Simulation summary

When Cu2O, doped with 10^15.2 cm⁻³ Li, grown at 650 °C with anion share 1 is calculated with our DFT code (r2SCAN), the log₁₀(compensating charge density/cm⁻³) is 14.23.

When the Σ11(113) grain boundary in palladium with segregated boron is calculated with our DFT code (PBE), the grain boundary energy per unit area is 0.104 J m⁻², the embrittlement potency is -0.196 eV per solute, the weakest-bound solute segregation energy is -0.488 eV and the grain boundary expansion is 0.260 Å.

We ran r2SCAN on a (0001)-oriented surface of Mg3Ga2AlB6 in #156 (alt. termination) and found that its γ_surf is 0.9 J m⁻².

We ran r2SCAN on CsVO2(OH)2 in #43 and found that its net magnetic moment μ is 0.0 Bohr magnetons per atom.

When Ni6Sn2GeSi in #187 is calculated with PBEsol, the ρ is 8.52 g/cc and the density of states at the Fermi energy is 0.48 per eV per atom.

We ran VASP (PBEsol with hybrid band edges) on WSe2 with a MoSe2 content of 10% and niobium doping of 10^20.6 cm⁻³, for a growth temperature of 800 °C and an anion share of 0.6 and found that its log10 of the p-type carrier density in 1/cm³ is 20.60, its log10 dopant solubility [cm^-3] is 20.57 and its chemical-potential supersaturation is 0.0163 eV.

We ran r2SCAN+rVV10 on CeB2C in #166 and found that its net magnetic moment μ is 0.0 Bohr magnetons per atom.

When a (001)-oriented surface of KSO3Cl in #11 is calculated with r2SCAN+rVV10, the semilocal ionisation potential IP = E_vac − EV is 7.59 eV and the EA (semi-local DFT) is 2.58 eV.

We ran r2SCAN on NaGe2N3 in Cc and found that its net magnetic moment μ is 0.0 Bohr magnetons per atom.

When NdNiBN in #129 is calculated with r2SCAN (remark: 4f moments left out), the net magnetic moment μ is 0.0 Bohr magnetons per atom.

We ran r2SCAN on AcGaSi in I41md and found that its ΔEf is -0.7 eV per atom.

When Fe8Hg2Al3B8 in #71 is calculated with r2SCAN, the ΔEf is -0.2 eV per atom.